Simulation summary

formula; space group; case; method; remark; result
tetragonal YTaAs; I4/mmm; (001) biaxial strain, ε_∥ = +2.25%, ε_⊥ = 0; HSE06; doubtful: the k-mesh, or the interpolation on it, may be too coarse; density of states within about 0.2 eV of the Fermi level 0.531 states/eV per atom
cubic MgRuPdIn; F-43m; biaxial ε_∥ = -0.8%, (111) plane; r²SCAN-L; -; "density of states within about 0.2 eV of the Fermi level 0.429 states/eV per atom; mean Fermi velocity 5.474 10⁵ m/s; energy relative to the unstrained cell 1.852 meV/atom; mean in-plane stress, positive in tension -2.271 GPa"
tetragonal Tl2AsBi; I-42d; -; HSE06; -; density of states within about 0.2 eV of the Fermi level 0.078 states/eV per atom
HfRh2Cu; P4/mmm; -; LDA; -; "density of states within about 0.2 eV of the Fermi level 0.827 states/eV per atom; mean Fermi velocity 3.057 10⁵ m/s"
PdRuF6; R-3; +0.5% biaxial strain in the (0001) plane; r²SCAN; doubtful: two programs disagree under PBEsol; density of states within about 0.2 eV of the Fermi level 0.556 states/eV per atom
tetragonal CoPt3Ni4; P4/mmm; -; r²SCAN; -; "density of states within about 0.2 eV of the Fermi level 1.074 states/eV per atom; spin polarisation near the Fermi level -66.22 %; shear modulus (Hill average) 89.73 GPa; Young's modulus (Hill average) 238.2 GPa; elastic constant C11 353.1 GPa; elastic constant C12 154.4 GPa"
tetragonal LaCo2Al2B; P4/mmm; -; AM05; -; "density of states within about 0.2 eV of the Fermi level 0.625 states/eV per atom; spin polarisation near the Fermi level 8.02 %; largest spin moment on one atom 0.568 μB"
C40 tantalum digermanide; -; -; rSCAN; -; density of states within about 0.2 eV of the Fermi level 0.360 states/eV per atom
orthorhombic niobium phosphide; Pnma; -; LDA; -; density of states within about 0.2 eV of the Fermi level 0.388 states/eV per atom
hexagonal ordered Hf0.5Ti0.5Ni3; P-6m2; -; HSE06; doubtful: the average over energy may be far from the value at the Fermi level itself, and can even change the other way; density of states within about 0.2 eV of the Fermi level 0.228 states/eV per atom
Ni3Si; Fm-3m; -; PBEsol+SOC; -; density of states within about 0.2 eV of the Fermi level 0.663 states/eV per atom
InH3; Immm; -; N12; -; "density of states within about 0.2 eV of the Fermi level 0.207 states/eV per atom; mean Fermi velocity 4.435 10⁵ m/s"
trigonal CoPdAg2In; P3m1; (0001) biaxial strain, ε_∥ = +2.4%, ε_⊥ = 0; r²SCAN+rVV10; -; "density of states within about 0.2 eV of the Fermi level 0.500 states/eV per atom; spin polarisation near the Fermi level -26.06 %; largest spin moment on one atom 2.114 μB; energy relative to the unstrained cell 14.81 meV/atom; mean in-plane stress, positive in tension 5.138 GPa"
cubic MgPtSi; F-43m; -; PBEsol+SOC; -; "density of states within about 0.2 eV of the Fermi level 0.445 states/eV per atom; mean Fermi velocity 8.428 10⁵ m/s; shear modulus (Hill average) 31.57 GPa; Young's modulus (Hill average) 87.19 GPa; elastic constant C11 165.9 GPa; elastic constant C12 99.79 GPa"
vulcanite copper monotelluride; -; biaxial ε_∥ = +1.5%, (001) plane; r²SCAN+rVV10; doubtful; "density of states within about 0.2 eV of the Fermi level 0.361 states/eV per atom; mean Fermi velocity 7.129 10⁵ m/s"
tetragonal lanthanum aluminum germanide; I41md; -; GGA-PBEsol; -; "density of states within about 0.2 eV of the Fermi level 0.184 states/eV per atom; shear modulus (Hill average) 52.80 GPa; Young's modulus (Hill average) 129.5 GPa; elastic constant C11 115.0 GPa; elastic constant C12 55.54 GPa; elastic constant C13 51.65 GPa"